Computed values

Formula & Space group & System & Theory & Volume [Å³ per atom] \\
\hline
Ti3Ag3Pt2 & R-3m & 1 + 1 superlattice & DFT (r2SCAN) & 16.3 \\
orthorhombic gold copper silver sulfide (AuCuAgS$_{2}$) & Pmmn & 2 + 2 superlattice & PET-OMat-S (machine-learned potential) & 19.4 \\
orthorhombic iron nitride (FeN$_{2}$) & Pnnm & - & PET-OMat-S (machine-learned potential) & 7.7 \\
rhombohedral potassium europium oxide (KEuO$_{2}$) & R$\bar{3}$m & - & MS-PBEl & 17.4 \\
orthorhombic Pt$_{2}$Pd$_{2}$Fe$_{3}$Co$_{3}$ intermetallic & Pmm2 & 1 + 1 superlattice & MACE-MPA-0 (machine-learned potential) & 13.4 \\
hexagonal yttrium copper silver oxide (Y$_{2}$CuAgO$_{4}$) & P$\bar{6}$m2 & 1 + 1 superlattice & DFT (r2SCAN) & 15.9 \\
cubic Cr$_{3}$Co intermetallic & Pm$\bar{3}$n & - & DFT (r2SCAN) & 11.1 \\
monoclinic GeSSe & C2/m & - & rev-vdW-DF2 & 27.4 \\